Calculated properties

Compound, Space group, Theory, Distance to the convex hull [meV per atom], Cohesive energy Ec [eV per atom], Mass density [g/cm^3]
C₄H₂CuN₂O₂, "C2/c, no. 15", r2SCAN+rVV10, 251, 5.26, 2.50